| crystal | symmetry | method | result |
|---|---|---|---|
| Li3TeSe3Cl | R3m | r²SCAN + SOC | spin splitting of the valence band 0.00 meV; valence-band spin-splitting coefficient α 0.08 eV Å; energy separation of the spin-split conduction bands 9 meV |
| C21H21NO | P1 | r²SCAN + SOC | spin splitting of the valence band 0.00 meV; energy separation of the spin-split conduction bands 0.00 meV |
| C20H8Cl2N4O4 | P2_1/c | r²SCAN + SOC | spin splitting of the valence band 0.00 meV; valence-band spin-splitting coefficient α 0.00 eV Å; energy separation of the spin-split conduction bands 0.00 meV; conduction-band spin-splitting coefficient α 0.00 eV Å |
| Ca6GaN5 | P63/mcm | r²SCAN + SOC | spin splitting of the valence band 0.00 meV; valence-band spin-splitting coefficient α 0.00 eV Å; energy separation of the spin-split conduction bands 0.00 meV; conduction-band spin-splitting coefficient α 0.00 eV Å |
| C9H13ClN2O2 | P-1 | r²SCAN + SOC | spin splitting of the valence band 0.00 meV; valence-band spin-splitting coefficient α 0.00 eV Å; energy separation of the spin-split conduction bands 0.00 meV; conduction-band spin-splitting coefficient α 0.00 eV Å |
| Na3MoN3 | Cc | r²SCAN + SOC | spin splitting of the valence band 0.00 meV; energy separation of the spin-split conduction bands 0.00 meV |
| Ca4Al2Si2O11 | C2 | r²SCAN + SOC | spin splitting of the valence band 4 meV; energy separation of the spin-split conduction bands 0.00 meV |
| C17H10ClN3O2 | P-1 | r²SCAN + SOC | spin splitting of the valence band 0.00 meV; valence-band spin-splitting coefficient α 0.00 eV Å; energy separation of the spin-split conduction bands 0.00 meV; conduction-band spin-splitting coefficient α 0.00 eV Å |
| GaAl2(PO4)3 | C2 | r²SCAN + SOC | spin splitting of the valence band 2 meV; energy separation of the spin-split conduction bands 0.00 meV |
| C14H12ClNO3S | P-1 | r²SCAN + SOC | spin splitting of the valence band 0.00 meV; valence-band spin-splitting coefficient α 0.00 eV Å; energy separation of the spin-split conduction bands 0.00 meV; conduction-band spin-splitting coefficient α 0.00 eV Å |
| K6Tl2Sb3 | C2/c | r²SCAN + SOC | spin splitting of the valence band 0.00 meV; valence-band spin-splitting coefficient α 0.00 eV Å; energy separation of the spin-split conduction bands 0.00 meV; conduction-band spin-splitting coefficient α 0.00 eV Å |
| RbInZrF6 | P-31c | r²SCAN + SOC | spin splitting of the valence band 0.00 meV; valence-band spin-splitting coefficient α 0.00 eV Å; energy separation of the spin-split conduction bands 0.00 meV; conduction-band spin-splitting coefficient α 0.00 eV Å |
| Al2O3 | R-3 | r²SCAN + SOC | spin splitting of the valence band 0.00 meV; valence-band spin-splitting coefficient α 0.00 eV Å; energy separation of the spin-split conduction bands 0.00 meV; conduction-band spin-splitting coefficient α 0.00 eV Å |
| wurtzstannite Cu2ZnSnS4 | - | r²SCAN + SOC | spin splitting of the valence band 2 meV; valence-band spin-splitting coefficient α 0.05 eV Å; energy separation of the spin-split conduction bands 1 meV; conduction-band spin-splitting coefficient α 0.12 eV Å |
| LiBePO4 | I-4 | r²SCAN + SOC | spin splitting of the valence band 5 meV; energy separation of the spin-split conduction bands 0.00 meV |
| C15H19BBr2Fe | P-1 | r²SCAN + SOC | spin splitting of the valence band 0.00 meV; valence-band spin-splitting coefficient α 0.00 eV Å; energy separation of the spin-split conduction bands 0.00 meV; conduction-band spin-splitting coefficient α 0.00 eV Å |
| AcScTeO6 | P312 | r²SCAN + SOC | spin splitting of the valence band 16 meV; valence-band spin-splitting coefficient α 0.19 eV Å; energy separation of the spin-split conduction bands 0.00 meV |
| CsKC2 | Pnma | r²SCAN + SOC | spin splitting of the valence band 0.00 meV; valence-band spin-splitting coefficient α 0.00 eV Å; energy separation of the spin-split conduction bands 0.00 meV; conduction-band spin-splitting coefficient α 0.00 eV Å |
| LaSe2 | P4bm | r²SCAN + SOC | spin splitting of the valence band 6 meV; energy separation of the spin-split conduction bands 0.00 meV |
| SeF | P1 | r²SCAN + SOC | spin splitting of the valence band 160 meV; energy separation of the spin-split conduction bands 13 meV; conduction-band spin-splitting coefficient α 0.21 eV Å |
| Cs2InSb | Amm2 | r²SCAN + SOC | spin splitting of the valence band 130 meV; energy separation of the spin-split conduction bands 62 meV |
| La2LuRhO6 | P2_1/c | r²SCAN + SOC | spin splitting of the valence band 0.00 meV; valence-band spin-splitting coefficient α 0.00 eV Å; energy separation of the spin-split conduction bands 0.00 meV; conduction-band spin-splitting coefficient α 0.00 eV Å |
| Sr3LuIrO6 | R-3c | r²SCAN + SOC | spin splitting of the valence band 0.00 meV; valence-band spin-splitting coefficient α 0.00 eV Å; energy separation of the spin-split conduction bands 0.00 meV; conduction-band spin-splitting coefficient α 0.00 eV Å |
| BaGa2I8 | C2/m | r²SCAN + SOC | spin splitting of the valence band 0.00 meV; valence-band spin-splitting coefficient α 0.00 eV Å; energy separation of the spin-split conduction bands 0.00 meV; conduction-band spin-splitting coefficient α 0.00 eV Å |
| Hg3Nb2(SO4)F10 | Fdd2 | r²SCAN + SOC | spin splitting of the valence band 0.00 meV; energy separation of the spin-split conduction bands 0.00 meV; conduction-band spin-splitting coefficient α 0.08 eV Å |
| KAuThSe3 | Cmcm | r²SCAN + SOC | spin splitting of the valence band 0.00 meV; valence-band spin-splitting coefficient α 0.00 eV Å; energy separation of the spin-split conduction bands 0.00 meV; conduction-band spin-splitting coefficient α 0.00 eV Å |
| C8H10O4 | P-1 | r²SCAN + SOC | spin splitting of the valence band 0.00 meV; valence-band spin-splitting coefficient α 0.00 eV Å; energy separation of the spin-split conduction bands 0.00 meV; conduction-band spin-splitting coefficient α 0.00 eV Å |
| Cs2Pb2SeS2 | C2/m | r²SCAN + SOC | spin splitting of the valence band 0.00 meV; valence-band spin-splitting coefficient α 0.00 eV Å; energy separation of the spin-split conduction bands 0.00 meV; conduction-band spin-splitting coefficient α 0.00 eV Å |
| Cs3Rb3CaCl8 | R-3m | r²SCAN + SOC | spin splitting of the valence band 0.00 meV; valence-band spin-splitting coefficient α 0.00 eV Å; energy separation of the spin-split conduction bands 0.00 meV; conduction-band spin-splitting coefficient α 0.00 eV Å |
| Zn2In2O5 | R3m | r²SCAN + SOC | spin splitting of the valence band 0.00 meV; energy separation of the spin-split conduction bands 0.00 meV |
| C6H4N10S2Zn | C2/c | r²SCAN + SOC | spin splitting of the valence band 0.00 meV; valence-band spin-splitting coefficient α 0.00 eV Å; energy separation of the spin-split conduction bands 0.00 meV; conduction-band spin-splitting coefficient α 0.00 eV Å |
| Tl2Sr2US6 | C2/m | r²SCAN + SOC | spin splitting of the valence band 0.00 meV; valence-band spin-splitting coefficient α 0.00 eV Å; energy separation of the spin-split conduction bands 0.00 meV; conduction-band spin-splitting coefficient α 0.00 eV Å |